First-principles data

Ga2BP3 (P3m1), neutral B vacancy (site 1 of 2), 48-atom cell / r2SCAN meta-GGA / average nearest-neighbor outward relaxation at the defect site -0.002 Å / displacement d_max of the most displaced host atom 0.576 Å